First-principles data

Formula & Space group & Method & ΔE$_f$ [eV per atom] \\
\hline
Sc$_2$Re$_2$B$_2$C & C2/m & r2SCAN meta-GGA & -0.60 \\
DyCrO$_3$ & Pnma & r2SCAN+U & -3.26 \\